{"formula": "Y5PdIn4", "sg": "P4/mmm", "case": "(110) surface, 9.9 Å film", "xc": "HSE06", "DOS near EF (about ±0.2 eV) [states/eV per atom]": 0.546}
{"formula": "rhombohedral Ca4Pd2Au", "sg": "R-3m, rhombohedral", "xc": "r²SCAN+SOC", "DOS near EF (about ±0.2 eV) [states/eV per atom]": 0.430}
{"formula": "tetragonal CaNiSb2", "sg": "P4/nmm, tetragonal", "case": "(100)-oriented surface, 4.3 Å thick layer", "xc": "PBEsol", "remark": "doubtful", "DOS near EF (about ±0.2 eV) [states/eV per atom]": 0.570}
{"formula": "ScHfGe4", "sg": "Amm2", "case": "(010) surface, 7.6 Å film", "xc": "PBEsol", "DOS near EF (about ±0.2 eV) [states/eV per atom]": 0.618}